First-principles data

[GGA-PBEsol] Sn2Sr2Se3Te3 (#8): mean distance from the Sr site to its first shell of neighbours = 3.267 Å